First-principles data

compound & space group & case & theory & remark & result \\
\hline
a-InGaZnO (In:Ga:Zn = 2:1:3) & - & Zn atom (bonded to 4 O at 1.88 to 2.14 Å), defect-free, quenched sample 3 & r2SCAN with semicore states & such values missed their lab check; a learned potential made the glass & quadrupole coupling C_Q of ⁶⁷Zn -29.6 MHz \\
rhodium (111) surface, bare before adsorption, with 4.0 × 10¹⁴ S atoms/cm² adsorbed & - & 0.75 nm² cell & r2SCAN+rVV10 & r2SCAN+rVV10's magnetism here may be an artefact; this method missed its lab check on level shifts & work function 5.31 eV; change in work function from the unmodified surface 0.07 eV \\
zinc substituting for hafnium near the interface of amorphous HfO₂ on amorphous In₃GaZn₂O₈ & - & 0.1 Å into the amorphous In3GaZn2O8 from interface 1, at a site bonded to 6 O & TASK & one site in one model; a metastable level in HSE06; the glass itself may hold the carrier; the same calculation in HSE06 missed its lab check & transition level above valence band of amorphous In3GaZn2O8 (-1/-2) 0.12 eV \\
the reaction Ti(CH3)Cl3* → Ti(CH2)Cl3* + H* on Si-terminated C54-TiSi2(111) precovered with 17.6 H per nm² & - & 1.36 nm² cell & optB88-vdW//rev-vdW-DF2 & the same calculation in rev-vdW-DF2 missed its lab check on clean surfaces' barriers; the layer has a lower arrangement that the search missed; the surface itself rearranges; the layer rearranges into a higher form than its reference, and a lower one may exist; the search may have missed a lower arrangement of the layer; may include a further rebuilding of the surface; the clean surface was searched harder than the layer & energy of the transition state less that on the clean surface, both relative to the gas 0.99 eV \\
one Co atom adsorbed on two Rh monolayers grown pseudomorphically on Ir(111) & - & - & r2SCAN+rVV10 & not checked against measurements; the program warned about an electronic state; the slab's magnetism may be an artefact; the added element's arrangement is assumed & hopping diffusion barrier in the easiest direction 0.181 eV \\
amorphous In-Zn mixed oxide with a molar In-to-Zn ratio of 1:5 & - & O atom (bonded to 2 In and 2 Zn at 1.98 to 2.23 Å), defect-free, quenched sample 3 & r2SCAN with semicore states & such values missed their lab check; a learned potential made the glass & quadrupole coupling C_Q of ¹⁷O 2.43 MHz \\
initially clean rutile GeO₂(110) with 5.6 O atoms per nm² each replaced by 2 F atoms & - & reaction O(surface) + 2 HF(g) → 2 F(surface) + H2O(g), 1.07 nm² cell & RPBE//r2SCAN+rVV10 & not checked against measurements; sensitive to the slab's thickness & mean reaction energy (from zero up to this coverage) -0.58 eV; mean reaction energy (from 3.7 per nm² up to this coverage) -0.21 eV \\
hydroxylated rutile SnO₂(110) with 4.7 terminal and 4.7 bridging OH per nm² & - & C atom (in CH3Ga; bonded to 3 H and Ga) of the adsorbed product of the step O-H* + O-GaMe2* → (O)2GaMe* + CH4 (earlier: GaMe3 binds at O-H and loses Me as CH4), coverage 0.78 per nm² & r2SCAN ΔSCF on r2SCAN+rVV10 geometries & its lab check passed, but had no case like this; the product may have lower forms & core-level C 1s binding energy (from the vacuum level of the adsorbate-free surface, calibrated to one measured line) 289.07 eV \\
HF-modified H-Si(111) (originally one H on each top Si, 5.2 HF/nm² added) & - & recoil ejection of F from the surface, kick along the outward normal to the F atom, which has 1 F-Si bond to the surface and is outermost, 1.15 nm² cell at 0 K & r2SCAN meta-GGA & - & length of its F-Si bond to the surface (before the kick) 1.58 Å; Bader charge of the kicked F (before the kick) -0.83 e \\
4H-SiC & P6₃mc, hexagonal & Mn_Si, 4H polytype, quasi-cubic (k) Si site, charge -1, 4 unpaired electrons & HSE06 (partly with r2SCAN force constants) + T-matrix & not checked against measurements; the defect's scattering is probably a little low; a charged defect's resonance can depend on the cell's size; leaves out scattering by the defect's spin or reorientation; rough, as its electronic state depends on the k-points & lowest resonant phonon-scattering frequency (sharp or broad, from the scattering phase shifts) 5.0 THz \\
Si dangling bond back-bonded to three Si atoms near the Al₂O₃/Si(001) interface & - & 0.9 Å into the Si from interface 1, the upper (001) face of Si against Al2O3, total charge 0, reaction: Si-H + NH3 → Si-NH2 + H2 & r2SCAN+rVV10 & one path at one site in one model; an end point may not be fully relaxed; more than one step, with one saddle converged; not checked against measurements & energy of the transition state relative to the neutral passivated site alone and NH3 in the gas 1.37 eV \\
tetragonal Al₂SbAs & P4̄m2, tetragonal & Pᵢ, an ordered alloy & DD-RSH-CAM & a lower state may be missing; spin-orbit coupling matters here, and is left out; this method missed its lab check & transition level above valence band (+1/0) 0.50 eV; transition level below conduction band (+1/0) 0.92 eV; transition level above valence band (0/-1) 0.77 eV; transition level below conduction band (0/-1) 0.66 eV \\
NH₂/Ni₂Al₃(101̄1) adlayer system with Al termination & - & 1.21 nm² cell & rev-vdW-DF2 & not checked against measurements; the surface itself rearranges; at best metastable in rev-vdW-DF2; may be far too high, as forms that rebuild the surface were set aside & mean formation energy per adsorbate (14.1 per nm², against NH3(g) and H2(g)) -0.50 eV \\
Co(0001) (clean surface) & - & Al atom (bonded to 2 C, and to 3 Co of the surface) of intact adsorbed AlEt3, coverage 1.19 per nm² & RPBE ΔSCF on r2SCAN+rVV10 geometries & not checked against measurements; partly dissociated, with a bond stretched by over 18%; at best metastable, as a reacted form is lower & core-level Al 2p3/2 binding-energy shift (relative to Al bonded to 3 C in gaseous AlEt3, after adding the adsorbate-free surface's work function) -1.66 eV \\
monolayer PbSnS₂ in the SnS structure, Sn and S on top, Pb and S at the bottom & - & in a form with no polar shift, on the polar form's lattice & r2SCAN+rVV10 & not checked against measurements & energy relative to the polar form 36.00 meV per 4-atom cell \\
cubic Al₃InAs₄ & P4̄3m, cubic & Ptᵢ, an ordered alloy & DD-RSH-CAM & - & distance from the Pt atom to its nearest neighbour, As (charge +1) 2.34 Å; distance from the Pt atom to its nearest neighbour, Al (charge 0) 2.46 Å; distance from the Pt atom to its nearest neighbour, Al (charge -1) 2.43 Å \\